trigonal Sc3AlO6 (No. 164) by DFT-PBEsol → lowest optical-branch frequency at the BZ center (negative for an imaginary mode) 89.55 cm⁻¹, ε∞ (isotropic average) 4.436, long-wavelength refractive index n∞ averaged over polarisation directions 2.106, birefringence Δn (ne − no) -0.044
tetragonal ZrHf2Ru (No. 99) by DFT-PBEsol → lowest optical-branch frequency at the BZ center (negative for an imaginary mode) 97.93 cm⁻¹, phonon-limited basal-plane resistivity at room temperature 27.80 uOhm cm, ρc (phonon-limited, 300 K) 47.42 uOhm cm, λ 0.682, mean free path of electrons at room temperature 3.423 nm
Mg4InGaP2N8 (Pm) by DFT-r2SCAN → lowest optical-branch frequency at the BZ center (negative for an imaginary mode) 126.1 cm⁻¹, ε∞ (isotropic average) 4.525, long-wavelength refractive index n∞ averaged over polarisation directions 2.127
orthorhombic GeSi4C (No. 44) by DFT-PBEsol → lowest optical-branch frequency at the BZ center (negative for an imaginary mode) 100.7 cm⁻¹
tetragonal CoNi2Ga (No. 123), fixed PtNi2Ga cell by DFT-PBEsol → lowest optical-branch frequency at the BZ center (negative for an imaginary mode) 122.2 cm⁻¹
rhombohedral Ba2SrW2O9 (No. 166), [1-100], [0001] shear strain component = +3.38% by DFT-r2SCAN → lowest optical-branch frequency at the BZ center (negative for an imaginary mode) -36.81 cm⁻¹, ε∞ (isotropic average) 4.449, long-wavelength refractive index n∞ averaged over polarisation directions 2.109
ZrCu2Zn (Fm-3m) by DFT-PBEsol → lowest optical-branch frequency at the BZ center (negative for an imaginary mode) 136.9 cm⁻¹
hexagonal HfRhPt (No. 194) by PET-MAD-S 1.6 (machine-learned potential) → lowest optical-branch frequency at the BZ center (negative for an imaginary mode) 60.47 cm⁻¹
Ga7AlAs7Sb (R3m) by DFT-PBEsol → lowest optical-branch frequency at the BZ center (negative for an imaginary mode) 28.34 cm⁻¹, Tr(κL)/3 at room temperature 19.76 W/m-K, in-plane (⊥ c) lattice thermal conductivity at room temperature 22.85 W/m-K, lattice thermal conductivity κL along c at room temperature 13.56 W/m-K, average lattice thermal conductivity of the isotopically pure crystal at room temperature 20.07 W/m-K
Rb2MgH4 (I4/mmm), on the lattice of Cs2MgH4 by DFT-r2SCAN → lowest optical-branch frequency at the BZ center (negative for an imaginary mode) 69.06 cm⁻¹, ε∞ (isotropic average) 2.930, long-wavelength refractive index n∞ averaged over polarisation directions 1.712, birefringence Δn (ne − no) -0.053
rhombohedral Ga7P2AsSb4 (No. 160) by DFT-PBEsol → lowest optical-branch frequency at the BZ center (negative for an imaginary mode) 29.06 cm⁻¹, Tr(κL)/3 at room temperature 14.64 W/m-K, in-plane (⊥ c) lattice thermal conductivity at room temperature 15.81 W/m-K, average lattice thermal conductivity of the isotopically pure crystal at room temperature 14.89 W/m-K
tetragonal Rb2Sr2AsSb (No. 99) by PET-MAD-S 1.6 (machine-learned potential) → lowest optical-branch frequency at the BZ center (negative for an imaginary mode) 30.01 cm⁻¹
ZrTiVS6 (P3m1) by HSE06+D3(BJ) → lowest optical-branch frequency at the BZ center (negative for an imaginary mode) 38.61 cm⁻¹
rhombohedral BaLaTe2 (No. 166), biaxial ε∥ = +1%, (0001) plane by SevenNet-0 (machine-learned potential) → lowest optical-branch frequency at the BZ center (negative for an imaginary mode) 57.98 cm⁻¹
zinc-blende gallium nitride (No. 216), biaxial ε∥ = +1.2%, (110) plane by DFT-r2SCAN → lowest optical-branch frequency at the BZ center (negative for an imaginary mode) 523.9 cm⁻¹, ε∞ (isotropic average) 5.599, long-wavelength refractive index n∞ averaged over polarisation directions 2.366; vs lab value: unstrained GaN (zinc blende, F-43m): electronic permittivity 5.35 (single crystal, 300 K); unstrained GaN (zincblende, F-43m): refractive index 2.25 (at 1550 nm)
BiTeF (P63mc), -1% biaxial strain in the (0001) plane by PET-MAD-S 1.6 (machine-learned potential) → lowest optical-branch frequency at the BZ center (negative for an imaginary mode) 12.60 cm⁻¹
rhombohedral CsHF2 (cesium bifluoride) (No. 166) by DFT-PBEsol → lowest optical-branch frequency at the BZ center (negative for an imaginary mode) 89.69 cm⁻¹, ε∞ (isotropic average) 1.860, long-wavelength refractive index n∞ averaged over polarisation directions 1.364, birefringence Δn (ne − no) 0.018
monoclinic BeZn3Se4 (No. 6) by DFT-r2SCAN → lowest optical-branch frequency at the BZ center (negative for an imaginary mode) 58.21 cm⁻¹, ε∞ (isotropic average) 6.108, long-wavelength refractive index n∞ averaged over polarisation directions 2.471
tetragonal barium peroxide, +1.5% [001] uniaxial strain, lateral dimensions fixed by r²SCAN+D3(BJ)-ATM → lowest optical-branch frequency at the BZ center (negative for an imaginary mode) 161.2 cm⁻¹, ε∞ (isotropic average) 3.337, long-wavelength refractive index n∞ averaged over polarisation directions 1.827, birefringence Δn (ne − no) 0.053; vs lab value: unstrained BaO2 (I4/mmm): refractive index 1.775 (at 589 nm, middle principal value)
SnS2 (Fd-3m), -3.6% uniaxial strain along [001] by DFT-PBEsol → lowest optical-branch frequency at the BZ center (negative for an imaginary mode) 55.04 cm⁻¹
cubic HgPt3Al8 (No. 221) by DFT (LDA) → lowest optical-branch frequency at the BZ center (negative for an imaginary mode) 92.02 cm⁻¹
rhombohedral Cd7Se3Te4 (No. 160) by DFT-PBEsol → lowest optical-branch frequency at the BZ center (negative for an imaginary mode) 16.81 cm⁻¹
hexagonal Cd2MnS3 (No. 186), biaxial ε∥ = +1%, (11-20) plane by DFT-PBEsol (remark: not the ground state) → lowest optical-branch frequency at the BZ center (negative for an imaginary mode) 25.43 cm⁻¹
hexagonal YNi3Zn2 (No. 191) by MACE-MPA-0 (machine-learned potential) → lowest optical-branch frequency at the BZ center (negative for an imaginary mode) -26.04 cm⁻¹
trigonal HfWSi2C4 (No. 156) by PET-OMAD-S (machine-learned potential) → lowest optical-branch frequency at the BZ center (negative for an imaginary mode) 63.84 cm⁻¹
NiPt3 (Pmmm) by DFT-PBEsol → lowest optical-branch frequency at the BZ center (negative for an imaginary mode) 75.38 cm⁻¹
triclinic ScBi2SbS6 (No. 1), +2.4% [001] uniaxial strain, lateral dimensions fixed by DFT-PBEsol → lowest optical-branch frequency at the BZ center (negative for an imaginary mode) 38.09 cm⁻¹, ε∞ (isotropic average) 10.96, long-wavelength refractive index n∞ averaged over polarisation directions 3.310
rhombohedral In3Ga2P2Sb3 (No. 160), uniaxially strained by +0.5% along [0001] by SevenNet-l3i5 (machine-learned potential) → lowest optical-branch frequency at the BZ center (negative for an imaginary mode) 26.04 cm⁻¹
tetragonal ordered HgS0.5Se0.5 (No. 115) by DFT-PBEsol → lowest optical-branch frequency at the BZ center (negative for an imaginary mode) 20.29 cm⁻¹
Ge2ZrTiO8 (Cmm2) by DFT-PBEsol → lowest optical-branch frequency at the BZ center (negative for an imaginary mode) 40.75 cm⁻¹
hexagonal Hf2TiN (No. 194) by DFT-r2SCAN → lowest optical-branch frequency at the BZ center (negative for an imaginary mode) 42.31 cm⁻¹
NiAs-type magnesium selenide by DFT-PBEsol → lowest optical-branch frequency at the BZ center (negative for an imaginary mode) 125.9 cm⁻¹, Tr(κL)/3 at room temperature 5.025 W/m-K, in-plane (⊥ c) lattice thermal conductivity at room temperature 4.363 W/m-K, lattice thermal conductivity κL along c at room temperature 6.349 W/m-K, average lattice thermal conductivity of the isotopically pure crystal at room temperature 5.183 W/m-K